DFT results

Fe2Ga2S5 [P-3m1]; r2SCAN+rVV10 (remark: not the ground state); magnetic moment 0.9 μB per atom